First-principles data

amorphous InGaZnO4 (cooled at 270 K/ps), O atom (bonded to 3 In and 1 Zn; 3.07 Å from the defect) at an O vacancy holding two H (charge 0; as two H on metals; the missing O was bonded to 2 In and 2 Zn; nearest metals Zn at 1.8 Å, Zn at 2.0 Å, In at 2.2 Å, Ga at 3.4 Å and Ga at 3.5 Å) by HSE06 on r2SCAN geometries (remark: such values missed their lab check; a learned potential made the glass; includes a lasting rearrangement of the glass) → quadrupole coupling C_Q of ¹⁷O 2.92 MHz
amorphous In-Ga-Zn oxide (In:Ga:Zn = 2:1:1), O atom (bonded to 2 In and 1 Ga; 3.49 Å from the defect) at an O vacancy holding one H (charge -1; as H on metal; the missing O was bonded to 2 In and 2 Zn; nearest metals Zn at 1.5 Å, Zn at 2.1 Å, In at 2.5 Å, In at 2.5 Å and In at 2.9 Å) by r2SCAN meta-GGA (remark: such values missed their lab check; a learned potential made the glass; it may ionize in a larger cell; metals trap two of the electrons, and in HSE06 such forms are almost never as stable as charge +1; includes a lasting rearrangement of the glass) → quadrupole coupling C_Q of ¹⁷O 4.84 MHz, field-gradient asymmetry η 0.83